## cubic scandium(III) oxide (#206), Si(i)
r²SCAN results
remark: the spin is unsure; a lower state may be missing
local moment on the Si atom (charge +1, in its PAW sphere): 0.00 μB